Calculations on the reaction Ga(CH3)2* + H* → GaCH3* + CH4(g) (elimination from an adsorbed fragment; the group's CH3 leaves with the other site's H, and its Ga atom bonds to that site) at neighbouring atoms of two dimers in one row (Si-Ga(CH3)2 and Si-H) on otherwise H-covered Si(001)-2×1 (2.36 nm² cell) with r2SCAN+rVV10 (remark: not checked against measurements) yield an activation barrier of 1.82 eV and a reverse barrier (from the adsorbed products) of 1.57 eV.
With RPBE//r2SCAN+rVV10, we obtain for the reaction N-H* + GaMe3 → N-GaMe2* + CH4 (first ligand exchange) on α-cristobalite SiO2(101) with 4.9 NH2 per nm² (1.63 nm² cell) (remark: r2SCAN+rVV10 missed its lab check on barriers; the surface is metastable, as it has a lower form) an activation barrier (from the adsorbed state) of 1.41 eV, a transition-state energy (relative to the separated reactants) of 1.17 eV and a reverse barrier (from the adsorbed products) of 1.55 eV.
Calculations on the ligand transfer F* + Hhfac → hfac* + HF, which hands hfac to a top Ga atom (originally bonded to 3 N and 3 F) on GaN(0001), with three F for every four top Ga atoms (1.40 nm² cell) with ωB97M-V//r2SCAN+rVV10 (remark: r2SCAN+rVV10 missed its lab check on barriers; a higher saddle may lie on the way; other bonds change too; the polar slab has an unscreened field) yield an activation barrier (from the adsorbed state) of 0.42 eV, a reverse barrier (from the adsorbed products) of 1.05 eV and an overall barrier (largest rise from any state to a later one, desorption included) of 1.34 eV.
Calculations on the etch step (*Ge)3GeH + I(g) → (*Ge)3Ge• + HI(g) (I• taking H) on H/Ge(111) at a coverage of one H on every top-layer Ge atom (simulation box with 1.25 nm² in-plane area) with r2SCAN+rVV10 (remark: this method missed its lab check on barriers; a barrierless path may exist; a lower path may exist; no saddle was found; semilocal DFT tends to lower or remove radicals' barriers) yield an activation barrier (from the adsorbed state) of 0.42 eV.
With HSE06-D3(BJ)//r2SCAN+rVV10, we obtain for the reaction O-H* + O-Mg(C5H5)* → (O)2Mg* + CpH (later ligand exchange; following O-H* + MgCp2 → O-Mg(C5H5)* + CpH; the grafted Mg is bonded to two O and one OH of the surface) on hydroxylated monoclinic HfO2(001), with 7.6 bridging OH per nm² (1.06 nm² cell) (remark: r2SCAN+rVV10 missed its lab check on barriers) an activation barrier of 1.45 eV and a reverse barrier (from the adsorbed products) of 0.27 eV.
Calculations on the reaction Te-O + NH3 → Te-NH2 + H-O of one molecule with one Te-O bond in amorphous phase of TeO2 (at the bond site of the lowest-energy saddle point identified) with rev-vdW-DF2 on r2SCAN+rVV10 geometries (remark: barely checked against measurements; a learned potential made the glass; probably about 0.2 eV too low, to judge by coupled cluster on molecules) yield an activation barrier (from the molecule's lowest state beside the bond) of 0.63 eV.
Calculations on the reaction N-H* + AlH3(NEtMe2) → N-AlH2(NEtMe2)* + H2 (first ligand exchange) on β-Si3N4(0001) (NH2: 6.0/nm², NH: 6.0/nm²) (simulation box cross-sectional area: 1.50 nm2) with HSE06-D3(BJ)//r2SCAN+rVV10 with a CCSD(T) cluster correction (remark: r2SCAN+rVV10 missed its lab check on barriers) yield an activation barrier (from the adsorbed state) of 1.21 eV, a transition-state energy (relative to the separated reactants) of 0.37 eV and a reverse barrier (from the adsorbed products) of 1.29 eV.
With rev-vdW-DF2//r2SCAN+rVV10, we obtain for the etch step NF3(g) → F (on 1 Zn) + NF2 (on 1 S) (NF3 breaking its N-F bond) on clean ZnS(110) in the B3 (zinc-blende) structure (periodic surface cell, 1.22 nm² in area) (remark: not checked against measurements) an activation barrier (from the adsorbed state) of 0.22 eV, a transition-state energy (relative to the separated reactants) of 0.04 eV, a reverse barrier of 0.37 eV and an overall barrier (largest rise from any state to a later one) of 0.22 eV.
With r2SCAN+rVV10, we obtain for the reaction H2O(g) → OH* + H* (dissociative adsorption; OH goes to the In adatom and H to the N rest atom) at an adatom and the nearest rest atom (bare In and bare N) on clean InN(000-1)-2×2 with In adatoms (1.30 nm² cell) (remark: this method missed its lab check on barriers; no saddle was found) an activation barrier (from the start of the path) of 0.00 eV.
Calculations on the reaction O-SnBr3* + H2O → O-SnBr2(OH)* + HBr (co-reactant's ligand exchange; following O-H* + SnBr4 → O-SnBr3* + HBr; the grafted Sn is bonded to one O and one OH of the surface) on OH-covered wurtzite ZnO(0001) with 5.6 bridging OH groups per nm² (slab model with a 1.08 nm² lateral cell) with RPBE//r2SCAN+rVV10 (remark: r2SCAN+rVV10 missed its lab check on barriers; a lower path may exist; other bonds change too; the barrier may be largely the molecule's release from another site; the polar slab has an unscreened field; the products lie above the transition state; the reference surface relaxed to a lower form; the saddle covers only part of the step; the saddle may be that of another motion) yield an activation barrier (from the adsorbed state) of 0.71 eV, a transition-state energy (relative to the separated reactants) of 0.03 eV and an overall barrier (largest rise from any state to a later one, desorption included) of 1.27 eV.
With rev-vdW-DF2//r2SCAN+rVV10, we obtain for the ligand transfer F* + Sn(acac)2 → acac* + SnF(acac), which hands acac to a top Sn atom (originally bonded to 5 O and 1 F) on fluorinated rutile SnO2(110), with 9.3 F per nm² (1.29 nm² cell) (remark: r2SCAN+rVV10 missed its lab check on barriers; a higher saddle may lie on the way; a lower path may exist; a structure isn't fully relaxed; crowded by its periodic images; its electronic state is in doubt; sensitive to the slab's thickness; the saddle may be that of another motion) an activation barrier (from the adsorbed state) of 3.56 eV, a transition-state energy (relative to the separated reactants) of -0.43 eV and a reverse barrier (from the adsorbed products) of 0.53 eV.
Calculations on the etch step (*N)(*O)2Si(NH2) + HF(g) + HF(g) → (*N)(*O)2SiF + HF(g) + NH3(g) (HF replacing NH2, with a second HF as the proton's relay) on a-Si2N2O (1.7 NH2 nm⁻², 3.4 OH nm⁻², 3.4 NH nm⁻²) (Si center, neighbors before reaction O (1.63 Å), O (1.64 Å), N (1.71 Å) and N (1.72 Å), scission of the 1.71 Å bond, 1.18 nm² cell) with HSE06-D3(BJ)//r2SCAN+rVV10 (remark: r2SCAN+rVV10 missed its lab check on barriers; a higher saddle may lie on the way; its edge-sharing tetrahedra may be unusually reactive; one patch of a glass that a learned potential made; one site of one small amorphous model; the saddle covers only a later part of the step; the surface is metastable, as it has a lower form) yield an activation barrier (from the adsorbed state) of 0.44 eV, a transition-state energy (relative to the separated reactants) of -1.19 eV and an overall barrier (largest rise from any state to a later one, desorption included) of 1.08 eV.
Calculations on the reaction O-H* + MgCp2 → O-Mg(C5H5)* + CpH (first ligand exchange) on hydroxylated anatase TiO2(001), with 4.7 terminal OH per nm² (1.28 nm² cell) with r2SCAN+rVV10 (remark: this method missed its lab check on barriers; a structure isn't fully relaxed; charge probably enters the slab's conduction band, so it's sensitive to the k-mesh and method) yield an activation barrier (from the adsorbed state) of 0.40 eV.
With RPBE//r2SCAN+rVV10, we obtain for the reaction AsH3(g) → AsH2* + H* (dissociative adsorption; AsH2 goes to the Al atom and H to the N atom) at two bonded surface atoms (bare Al and bare N) on clean AlN(10-10) (1.23 nm² cell) (remark: r2SCAN+rVV10 missed its lab check on barriers) an activation barrier (from the adsorbed state) of 0.76 eV, a transition-state energy (relative to the separated reactants) of 0.36 eV and a reverse barrier of 1.99 eV.
Calculations on the reaction NH2* → NH* + H* (ligand's decomposition on a metal; following NH3 → NH2* + H) on uncovered Rh(111) surface (slab model with a 0.99 nm² lateral cell) with rev-vdW-DF2//r2SCAN+rVV10 (remark: not checked against measurements; its electronic state is in doubt; r2SCAN+rVV10's magnetism here may be an artefact) yield an activation barrier of 0.94 eV and a reverse barrier of 1.13 eV.
With RPBE//r2SCAN+rVV10, we obtain for the reaction O-H* + TaF5 → O-TaF4* + HF (first ligand exchange) on hydroxylated α-Al2O3(0001) slab carrying 15.3 bridging OH groups per square nanometre (simulation box cross-sectional area: 1.37 nm2) (remark: r2SCAN+rVV10 missed its lab check on barriers) an activation barrier (from the adsorbed state) of 1.19 eV, a transition-state energy (relative to the separated reactants) of 0.51 eV, a reverse barrier (from the adsorbed products) of 1.17 eV and an overall barrier (largest rise from any state to a later one, desorption included) of 1.19 eV.